First-principles data

formula	system	theory	remark	result
conversion of adsorbed H2O and adsorbed bromine into adsorbed HBr and adsorbed OH on Mo(110)	-	RPBE//rev-vdW-DF2	not checked against measurements	reaction energy (each species adsorbed separately) 1.31 eV
CHCHCHCO(ads) → CCHCHCO(ads) + H(ads) on the Rh(111) surface	-	r2SCAN+rVV10//rev-vdW-DF2	not checked against measurements; the slab's lower magnetic state isn't used	reaction energy (each species adsorbed separately) -0.36 eV
the reaction CH3CC(O)CCHCHC* → CH2CC(O)CCHCHC* + H* on Ir(111)	-	rev-vdW-DF2	not checked against measurements	reaction energy (each species adsorbed separately) -0.24 eV
Ru–ring bond cleavage in adsorbed Ru(cyclo[C(CHCH3)CHCHCHCHCH]) on Ru(0001), giving Ru* and cyclo[C(CHCH3)CHCHCHCHCH]*	-	optB88-vdW//rev-vdW-DF2	this method puts whole depositions too far uphill	reaction energy (each species adsorbed separately) -0.46 eV
sp²-bonded amorphous phase of BN	reaction B-N + HF → B-F + H-N of one molecule with one B-N bond, on average for 3 bonds taken as representative	PBE0-D3(BJ) on r2SCAN+rVV10 geometries	the same calculation in r2SCAN+rVV10 missed its lab check on reaction energies; the glass is a bond-switching model; many such bonds gave no path; at some sites the attacked bond doesn't fully break	reaction energy (from the free gas and the empty glass, negative if favourable) -0.66 eV
surface reaction MoO2_ads → MoO_ads + O_ads on tetragonal MoSi2(110) terminated by both Mo and Si atoms	-	optB88-vdW//rev-vdW-DF2	this method puts whole depositions too far uphill	reaction energy (each species adsorbed separately) 0.90 eV
otherwise H-covered Ge(110)	reaction GeH3* → GeH* + H2(g) (elimination from an adsorbed fragment; the group's H leaves with one of its own H atoms) at two bonded surface atoms (Ge-GeH3 and Ge-H), 1.36 nm² cell	r2SCAN+rVV10	not checked against measurements; the surface rearranged as it relaxed	reaction energy (to the separated products) 1.54 eV; reaction energy (to the adsorbed products, before desorption) 1.45 eV; desorption energy of the gaseous product 0.10 eV
TiSi2(131) surface step TiBr3(ad) → TiBr2(ad) + Br(ad) (Strukturbericht C54, Si/Ti-terminated, cell edges a < b < c)	-	rev-vdW-DF2	this method puts whole depositions too far uphill	reaction energy (each species adsorbed separately) -0.20 eV
Al(111) with a terrace Cl density of 0.9 per nm²	etch step *AlCl2 + *Cl → AlCl3(g) (the Al is an adatom, and takes Cl from the terrace), 1.10 nm² slab cell	r2SCAN+rVV10	not checked against measurements	reaction energy (to the separated products) 0.86 eV; reaction energy (to the adsorbed products, before desorption) -0.33 eV; desorption energy of the gaseous product 1.19 eV
Pt(111) with a terrace Cl density of 5.6 per nm²	etch step *PtCl + *Cl → PtCl2(g) (the Pt is an adatom, and takes Cl from the terrace), 1.07 nm² slab cell	r2SCAN+rVV10	not checked against measurements; its electronic state is in doubt; the open-shell product is less sure	reaction energy (to the separated products) 3.13 eV; desorption energy of the gaseous product 3.26 eV; desorption energy of the gaseous product (from its lowest adsorbed form found) 3.61 eV
the reaction Ti(NH2)Br4* → Ti(NH2)Br3* + Br* on N/Ti-terminated TiN(100)	-	optB88-vdW//rev-vdW-DF2	this method puts whole depositions too far uphill	reaction energy (each species adsorbed separately) -0.90 eV
fragmentation of surface-bound CH2NH into surface-bound CH2 and NH on the (001) face of beta-Mo2N terminated by molybdenum and nitrogen	-	RPBE//rev-vdW-DF2	not checked against measurements	reaction energy (each species adsorbed separately) -0.25 eV
amorphous SiO2 with 4.1 OH per nm²	reaction O-H* + Ru(EtCp)2 → O-Ru(EtCp)* + EtCpH (Ru(EtCp)2 = bis(ethylcyclopentadienyl)ruthenium) at a full inhibitor layer of butyl(dimethylamino)dimethylsilane (bound by SiMe2(nBu)(NMe2) + H* → SiC6H15* + C2H7N; 2.1 per nm²), less one molecule per cell,, 1.45 nm² cell	ωB97M-V//r2SCAN+rVV10	not checked against measurements; one patch of a glass that a learned potential made; the slab has a lower form	reaction energy (from the separated reactants to the adsorbed products) 0.55 eV
SiCl2I2* → SiClI2* + Cl* step on the Si-terminated IrSi(011) slab (axes b < a < c)	-	RPBE//rev-vdW-DF2	not checked against measurements	reaction energy (each species adsorbed separately) -1.65 eV
clean copper (111) surface	reaction C4H10N* → C4H9* + HN* at a full inhibitor layer of butylamine (bound by BuNH2 → C4H10N* + ½ H2; 6.1 per nm²), in-plane cell area 1.48 nm²	rev-vdW-DF2//r2SCAN+rVV10	r2SCAN+rVV10 missed its lab check on layers' densities and losses; the products may lie far above their lowest places	reaction energy (to the adsorbed products) 1.61 eV
amorphous Si3N4 with surface densities of 4.3 NH2 and 4.3 NH per nm²	reaction C5H7O2* + H2 → Hacac + H* at a full inhibitor layer of acetylacetone (enol) (bound by Hacac + NH2* → C5H7O2* + NH3; 3.4 per nm²), in-plane cell area 1.16 nm²	r2SCAN+rVV10	this method missed its lab check on layers' densities and losses; its edge-sharing tetrahedra may be unusually reactive; one patch of a glass that a learned potential made; the slab has a lower form	reaction energy (from the separated reactants to the adsorbed products) 0.22 eV; reaction energy (from the separated reactants to the separated products) 0.92 eV; desorption energy of the gaseous product 0.70 eV
the reaction (Cp)* → CHCHCHCHCH* on Si-terminated CoSi2(111)	-	optB88-vdW//rev-vdW-DF2	not checked against measurements	reaction energy (each species adsorbed separately) -0.09 eV
the reaction SiF4* → SiF3* + F* on W(110)	-	r2SCAN+rVV10//rev-vdW-DF2	not checked against measurements	reaction energy (each species adsorbed separately) -1.00 eV
non-crystalline TiO2 with 4.1 surface OH groups per square nanometer	reaction O-H* + MoCl5 → O-MoCl4* + HCl at a full inhibitor layer of trimethoxy(propyl)silane (bound by Si(nPr)(OMe)3 + H* → SiC5H13O2* + CH4O; 2.0 per nm²), in-plane cell area 1.46 nm²	rev-vdW-DF2//r2SCAN+rVV10	not checked against measurements; one patch of a glass that a learned potential made; the separated products may be too high	reaction energy (from the separated reactants to the separated products) 0.15 eV
reaction cyclo[C(CH2CH3)CH2CH2CHCH]* → EtCpH* + H* on Si-terminated NiSi2(111)	EtCpH: 1-ethylcyclopentadiene	optB88-vdW//rev-vdW-DF2	not checked against measurements	reaction energy (each species adsorbed separately) 0.26 eV
reaction Ni(tmeda)Cl2* + SiI3* → Ni(tmeda)Cl* + SiClI3* on Ni-terminated δ-Ni2Si(100) (axes b < a < c)	tmeda: tetramethylethylenediamine	RPBE//rev-vdW-DF2	this method puts whole depositions too far uphill	reaction energy (each species adsorbed separately) 0.34 eV
breakdown of CHCC already adsorbed on Al/Sc-terminated Al3Sc(111) into CHC* and adsorbed C	-	optB88-vdW//rev-vdW-DF2	not checked against measurements; an adsorbed atom has sunk below the surface	reaction energy (each species adsorbed separately) 0.02 eV
the reaction cyclo[C(CH2CH3)(SiH)CHCHCHCH]* → cyclo[C(CH2CH3)(Si)CHCHCHCH]* + H* on Ni/Si-terminated NiSi(010) (axes b < a < c)	-	rev-vdW-DF2	not checked against measurements	reaction energy (each species adsorbed separately) -0.03 eV
CCCCC(ads) → CCC(ads) + C2(ads) on NbSi2(10-12) with Si termination	-	optB88-vdW//rev-vdW-DF2	not checked against measurements; the surface itself rearranges	reaction energy (each species adsorbed separately) -0.35 eV